Simulation summary

amorphous InGaZnO₄ quenched at 270 K/ps, O atom (bonded to 1 In, 1 Ga and 1 Zn; 3.67 Å from the defect) at interstitial H (charge -1; as a hydroxyl; nearest metals Ga at 2.4 Å, In at 2.5 Å, Zn at 2.5 Å, In at 2.8 Å and In at 2.8 Å); HSE06 on r2SCAN geometries (remark: such values missed their lab check; a learned potential made the glass; metals trap two of the electrons, and in HSE06 such forms are almost never as stable as charge +1; includes a lasting rearrangement of the glass); quadrupole coupling C_Q of ¹⁷O 5.91 MHz
amorphous In-Ga-Zn oxide (In:Ga:Zn = 2:1:1), O atom (bonded to 1 In, 1 Ga and 2 Zn at 1.91 to 2.13 Å), defect-free, quenched sample 5; r2SCAN with semicore states (remark: such values missed their lab check; a learned potential made the glass; the sign means little, as η is near 1); quadrupole coupling C_Q of ¹⁷O 2.58 MHz